First-principles data

HSE06 gives Sb on C's site in C [Fd-3m] (neutral, 1 unpaired electron) (remark: rough, as its electronic state depends on the k-points) an interatomic separation r(Sb-C) for the 4 C atoms closest to Sb of 1.88 Å.